HSE06 ΔSCF on r2SCAN+rVV10 geometries predicts that a surface Hf atom (bonded to 6 O, and to N of the adsorbate; 0.8 Å below the adsorbate-free surface's top heavy atom; one of 2 alike) beside intact adsorbed Zr(NMe2)4 on pristine (-111) facet of m-HfO<sub>2</sub> (coverage 0.76 × 10¹⁴ cm⁻²) (remark: its lab check passed, but had no case like this; less sure for a transition metal in a compound) has a core-level Hf 4f7/2 binding-energy shift (relative to the substrate's own line) of -0.21 eV.